{"compound": "Ti3CuGa3", "space_group": "C2/m, no. 12", "system": "neutral Ga vacancy defect (VGa) (next to 4 Ga and 7 Ti), calculated in a cell of 42 atoms", "method": "r2SCAN+SOC", "electronic density of states near the Fermi level (within about 0.4 eV) [states/eV per atom]": 0.719}
{"compound": "ordered Cd0.625Hg0.375Te", "space_group": "P-4, no. 81", "method": "vdW-DF3-opt1", "enthalpy of formation [eV/atom]": -0.3}
{"compound": "Mg2Y3CrS8", "space_group": "R-3m", "system": "neutral H interstitial, 28-atom cell, from the pure elements", "method": "SevenNet-l3i5 (machine-learned potential)", "formation energy E_f [eV]": 0.5}
{"compound": "Sr7Pd2Ag2", "space_group": "Imm2", "method": "optB88-vdW", "electronic density of states near the Fermi level (within about 0.4 eV) [states/eV per atom]": 0.605}
{"compound": "AlB2P3", "space_group": "Pmm2, no. 25", "system": "neutral P vacancy defect (VP) (next to 4 B), pure-element reservoirs, 48-atom supercell", "method": "PET-OMAD-S (machine-learned potential)", "formation energy E_f [eV]": 5.0}
{"compound": "TaMoN2 (11-20) surface", "space_group": "P-3m1, no. 164", "system": "slab thickness = 8.6 Å", "method": "DFT-PBEsol", "electronic density of states near the Fermi level (within about 0.2 eV) [states/eV per atom]": 0.479}
{"compound": "MoAl5", "space_group": "P6322", "system": "Mn substituting for Al (site 1 of 3), 1 in 30", "method": "HSEsol", "remark": "doubtful: the cell isn't fully relaxed", "electronic density of states near the Fermi level (within about 0.4 eV) [states/eV per atom]": 0.171, "degree of spin polarisation around EF [%]": 5.93, "M_tot per cell [Bohr magnetons]": 4.828, "maximum atom-resolved spin moment [Bohr magnetons]": 4.111}
{"compound": "Y2IrRh3Ge4", "space_group": "P-4m2", "method": "HSE12s", "electronic density of states near the Fermi level (within about 0.4 eV) [states/eV per atom]": 0.316}
{"compound": "Li6NCl3", "space_group": "P-3m1, no. 164", "method": "DFT-HSE06", "V/N [Å^3/atom]": 14}
{"compound": "K3Nb2BiO9", "space_group": "P-3m1, no. 164", "system": "neutral K vacancy defect (VK) (site 1 of 2), calculated in a cell of 30 atoms", "method": "DD-r2SCANH", "calculated E_LUMO − E_HOMO [eV]": 0.000, "M_tot per cell [Bohr magnetons]": 1, "maximum atom-resolved spin moment [Bohr magnetons]": 0.139}
{"compound": "SrMg4Ga2 (100) surface", "space_group": "Cmmm, no. 65", "system": "slab thickness = 11.3 Å", "method": "DFT (LDA)", "remark": "doubtful: it includes the strain energy of another functional's geometry", "E_surf [J m-2]": 0.9}
{"compound": "La2GeI2", "space_group": "R-3m, no. 166", "system": "2D form, N = 2 layers", "method": "PET-MAD-S 1.6+D3(BJ) (machine-learned potential)", "cleavage energy [J m-2]": 0.2}